{"compound": "W-Fe-Ni compound W2Fe3Ni", "space_group": "P63/mmc, No. 194", "method": "PBE", "largest atomic moment [μB]": 1.56, "magnetisation [T]": 0.00, "size of the spin polarisation at Fermi level [%]": 0.0, "lead of parallel spins over the best other order [meV per magnetic atom]": -11}
{"compound": "potassium nickel phosphate (KNiPO4)", "space_group": "Pna21, No. 33", "method": "r²SCAN+U", "largest atomic moment [μB]": 1.66, "magnetisation [T]": 0.00, "lead of parallel spins over the best other order [meV per magnetic atom]": -3}
{"compound": "Co2B2O5", "space_group": "P-1", "method": "r2SCAN", "remark": "the magnetic order is undecided", "largest atomic moment [μB]": 2.57}
{"compound": "potassium hexachloromanganate(IV) (K2MnCl6)", "space_group": "Fm-3m, No. 225", "method": "r²SCAN+U", "largest atomic moment [μB]": 3.17, "magnetisation [T]": 0.00, "lead of parallel spins over the best other order [meV per magnetic atom]": -3.7}
{"compound": "magnesium cobalt sulfide (MgCo2S4)", "space_group": "R-3m, No. 166", "method": "r2SCAN", "largest atomic moment [μB]": 2.08, "magnetisation [T]": 0.00, "size of the spin polarisation at Fermi level [%]": 0.0, "lead of parallel spins over the best other order [meV per magnetic atom]": -118.6}
{"compound": "potassium rhodium oxide (K9Rh2O9)", "space_group": "P1, No. 1", "method": "r2SCAN", "remark": "the magnetic order is undecided", "largest atomic moment [μB]": 1.33, "magnetisation [T]": 0.00, "lead of parallel spins over the best other order [meV per magnetic atom]": -1}
{"compound": "Fe2CoB", "space_group": "I-4", "method": "PBE", "largest atomic moment [μB]": 2.21, "magnetisation [T]": 1.62, "size of the spin polarisation at Fermi level [%]": 30, "lead of parallel spins over the best other order [meV per magnetic atom]": 80}
{"compound": "rhenium cobalt nitride (Re7CoN2)", "space_group": "P-6m2, No. 187", "method": "r2SCAN", "largest atomic moment [μB]": 1.78, "magnetisation [T]": 0.00, "size of the spin polarisation at Fermi level [%]": 0.0, "lead of parallel spins over the best other order [meV per magnetic atom]": -101}
{"compound": "lithium chromium vanadium telluride (LiCrVTe3)", "space_group": "Cmc21, No. 36", "method": "r²SCAN+rVV10", "largest atomic moment [μB]": 3.26, "magnetisation [T]": 0.00, "size of the spin polarisation at Fermi level [%]": 0.0, "lead of parallel spins over the best other order [meV per magnetic atom]": -16}
{"compound": "yttrium nickel manganese oxide (YNiMn2O6)", "space_group": "Immm, No. 71", "method": "r2SCAN", "largest atomic moment [μB]": 2.96, "magnetisation [T]": 0.69, "size of the spin polarisation at Fermi level [%]": 100, "lead of parallel spins over the best other order [meV per magnetic atom]": -17}
{"compound": "zinc manganese fluoride (ZnMn2F6)", "space_group": "Immm, No. 71", "method": "r²SCAN+rVV10", "largest atomic moment [μB]": 4.34, "magnetisation [T]": 0.00, "lead of parallel spins over the best other order [meV per magnetic atom]": -7.2}
{"compound": "quadruple perovskite Mn4Cu3CaO12", "method": "r2SCAN", "largest atomic moment [μB]": 2.42, "magnetisation [T]": 0.57, "lead of parallel spins over the best other order [meV per magnetic atom]": 15}